According to PBEsol, a perfect crystal of bcc Mo (0 K tensile loading normal to (111), laterally clamped and unsheared, slip excluded by the minimal cell, tension-positive convention) has a normal stress σ at a strain of 0% of -0.2 GPa, a normal stress σ at a strain of 3% of 11.2 GPa, a normal stress σ at a strain of 6% of 20.1 GPa, a normal stress σ at a strain of 9% of 26.4 GPa, a normal stress σ at a strain of 12% of 31.7 GPa and a normal stress σ at a strain of 15% of 36.0 GPa.
According to PBEsol, Bi solute occupying a host-atom site in the Σ5 (210)/[001] symmetric tilt GB of fcc Al (Bi at one atom per 0.18 nm² of GB, loading along the GB normal at 0 K, no Poisson relaxation, 32-site bicrystal cell, narrowest dimension 4.0 Å, GB separation 15 Å, strain from clean bicrystal length L0, σ > 0 in tension) (remark: a rearranged structure's, as it has already given way in part) has a normal stress σ at a strain of 18% of 6.4 GPa, a normal stress σ at a strain of 18.75% of 6.7 GPa and a normal stress σ at a strain of 19.5% of 4.6 GPa.
At the r2SCAN level, interstitial P at the Σ7 (321)[-111] symmetric tilt grain boundary in bcc W (one P atom per 0.38 nm² of boundary, pulled along its normal at 0 K with the lateral lattice held, 60-site bicrystal 5.5 Å across at its narrowest with boundaries 13 Å apart, strain counted from the clean bicrystal's length, tension positive) shows a normal stress σ at a strain of 14.25% of 30.1 GPa.
At the r2SCAN level, a perfect crystal of fcc Cu (pulled normal to (111) at 0 K with the lateral lattice held and no shear, in its smallest cell, which allows no slip, tension positive) shows a normal stress σ at a strain of 18% of 24.2 GPa, a normal stress σ at a strain of 21% of 24.8 GPa, a normal stress σ at a strain of 21.75% of 24.8 GPa, a normal stress σ at a strain of 22.5% of 24.8 GPa, a normal stress σ at a strain of 24% of 24.6 GPa and a normal stress σ at a strain of 27% of 23.8 GPa.
According to r2SCAN, the Σ5 (310)[001] symmetric tilt grain boundary in fcc Ag (uniaxial strain along the GB normal at 0 K with no lateral strain, 40-site bicrystal supercell, shortest dimension 4.1 Å, 13 Å between GBs, E_cut = 450 eV, zero strain at the clean bicrystal length, positive in tension) (remark: not fully relaxed) has a normal stress σ at a strain of 15% of 6.1 GPa.
According to PBEsol, the Σ11 (113)[1-10] symmetric tilt grain boundary in fcc Ir (uniaxial strain along the GB normal at 0 K with no lateral strain, 22-site bicrystal supercell, shortest dimension 2.7 Å, 13 Å between GBs, E_cut = 450 eV, zero strain at the clean bicrystal length, positive in tension) (remark: not fully relaxed) has a normal stress σ at a strain of 9.75% of 27.7 GPa, a normal stress σ at a strain of 10.5% of 27.4 GPa and a normal stress σ at a strain of 12% of 21.6 GPa.
At the r2SCAN level, the Σ3 (111)[1-10] symmetric tilt grain boundary in CsCl-type NiAl (uniaxial strain along the GB normal at 0 K with no lateral strain, 32-site bicrystal supercell, shortest dimension 4.0 Å, 14 Å between GBs, E_cut = 450 eV, zero strain at the clean bicrystal length, positive in tension) (remark: not fully relaxed) shows a normal stress σ at a strain of 18% of 16.0 GPa.